First-principles data

With HSE06 on r²SCAN+rVV10 geometries, we obtain for γ-InSe (R3m) with As on 3.12% of the Se sites (5.3×10²⁰ cm⁻³) (bulk layered crystal, periodic array of neutral dopants, site beside 3 In (in its layer's lower half, along z), at the undoped r2SCAN+rVV10 lattice, site symmetry 3m, no spin-orbit coupling) (remark: not checked against measurements; another form is close in energy, and other methods may prefer it) a number of free holes contributed by each dopant atom of 1. Calculations on S-site-doped 2H-WS2 (P63/mmc) with an atomic ratio N/(S + N) of 1% (3.7×10²⁰ cm⁻³) (bulk layered compound, periodic impurities in the neutral charge state, lattice vectors from r2SCAN+rVV10 before doping, SOC off) with LAK on r²SCAN+rVV10 geometries (remark: not checked against measurements) yield a number of free holes contributed by each dopant atom of 1. Calculations on CdTe (F-43m) at a substitutional Na doping level of 9.0×10²⁰ cm⁻³ (Cd-site dopant fraction x = 6.25%) (neutral dopants in a periodic supercell, lattice constants fixed at the undoped r2SCAN+rVV10 values, without SOC) with TASK on r²SCAN geometries (remark: not checked against measurements) yield a number of free holes contributed by each dopant atom of 1. With LAK on r²SCAN geometries, we obtain for GaAlAs2 (P-4m2) doped with magnesium to 3.4×10²⁰ cm⁻³ (3.12% of the gallium sites) (neutral dopants arranged periodically in an ordered alloy, fixed undoped r2SCAN cell, without spin-orbit interaction) (remark: not checked against measurements) a number of free holes contributed by each dopant atom of 1. Calculations on BP (F-43m) with C on 1.56% of the P sites (6.7×10²⁰ cm⁻³) (periodic array of neutral dopants, at the undoped r2SCAN lattice, no spin-orbit coupling) with TASK on r²SCAN geometries (remark: not checked against measurements) yield a number of free holes contributed by each dopant atom of 1. Calculations on InAlP2 (P-4m2) with 6.25% of the P sites occupied by Si (1.4×10²¹ cm⁻³) (neutral dopants arranged periodically in an ordered alloy, fixed undoped r2SCAN cell, without spin-orbit interaction) with DFT-r2SCAN (remark: not checked against measurements; one dopant per cell can't show mixed charge states) yield a number of free holes contributed by each dopant atom of 1. With LAK on r²SCAN geometries, we obtain for AlAs (F-43m) at a substitutional Zn doping level of 6.8×10²⁰ cm⁻³ (Al-site dopant fraction x = 3.12%) (periodic neutral impurities, r2SCAN lattice of the undoped host, spin-orbit coupling neglected) (remark: not checked against measurements) a number of free holes contributed by each dopant atom of 1. With HSE06 on r²SCAN+rVV10 geometries, we obtain for S-site-doped 2H-WS2 (P63/mmc) with an atomic ratio Sb/(S + Sb) of 2.08% (7.7×10²⁰ cm⁻³) (bulk layered compound, periodic impurities in the neutral charge state, lattice vectors from r2SCAN+rVV10 before doping, SOC off) (remark: not checked against measurements) a number of free holes contributed by each dopant atom of 1 and a computed band gap E_g of the undoped host of 1.576 eV.